With r2SCAN+rVV10, we obtain for RbBr(100) with a NiSi2(111) overlayer a closest atomic contact across the interface of 3.38 Å and an interface dipole potential step ΔV of 0.72 eV.
With r2SCAN+rVV10, we obtain for Zn2SnO4(001) [spinel (100)] with a monoclinic Ga2O3(100) overlayer a closest atomic contact across the interface of 1.92 Å.
With r2SCAN+rVV10, we obtain for I4/mmm WSi2(001) on Cccm SrGa2Te4(010) a closest atomic contact across the interface of 2.78 Å and an interface dipole potential step ΔV of 1.18 eV.
With r2SCAN+rVV10, we obtain for ZnGeAs2(110) with a Ta2C(0001) overlayer a closest atomic contact across the interface of 2.53 Å and an interface dipole potential step ΔV of 0.50 eV.